With r2SCAN+rVV10, we obtain for the reaction O-Si(SiCl3)Cl2* + OH → O-Si(SiCl3)Cl(OH)* + Cl (ligand's substitution by a radical; following O-H* + Si2Cl6 → O-Si(SiCl3)Cl2* + HCl; the grafted Si is bonded to one O of the surface; SiCl3 = trichlorosilyl) on α-cristobalite SiO2(101) with 4.9 single silanols per nm² (1.63 nm² cell) (remark: not checked against measurements) a ΔE$_{ads}$ of the pre-reaction complex (negative when bound) of -0.27 eV, an energy of the separated products relative to the separated reactants of -0.75 eV, an E(separated products) − E(separated reactants) at the best site found of -0.99 eV, a relative energy of the adsorbed product state before desorption (separated reactants = 0) of -1.08 eV and a desorption energy E$_{des}$ of the gaseous product of 0.33 eV.